Calculated properties

Crystal	Space group	System	Functional	Cubic force at classical thermal amplitudes (% of harmonic)	Percentage share of four-phonon interactions in the scattering of heat-conducting phonons	Tunnelling contribution as a percentage of thermal conductivity
Ni₂VO₃(PO₄)	No. 8	at 300 K	r²SCAN+U	14	10	10
AgCuHgSnTe₄	No. 82	at 300 K	r²SCAN+rVV10	25	26	5
Si(SeO₃)₂	No. 14	at 600 K	r2SCAN	17	9	9
SrAg(SeO₃)₂	No. 15	at 300 K	r2SCAN	17	17	13
AuOF	No. 148	at 600 K	r2SCAN	22	42	19
GeSe	No. 166	at 600 K	r²SCAN+rVV10	27	11	4
MnFeS₂	No. 115	at 600 K	r²SCAN+rVV10	29	27	3
RbYTe2	P63/mmc	at 600 K	r²SCAN+rVV10	30	17	10
Ba₂MgBi₂	No. 36	at 300 K	r²SCAN+rVV10	19	7	4
Sr₂FePtO₆	No. 14	at 600 K	r²SCAN+U	23	24	37
Ba2CaC6O6N6	R-3	at 300 K	r2SCAN	11	11	13
γ0-Li₂ZnSiO₄	-	at 600 K	r2SCAN	22	10	14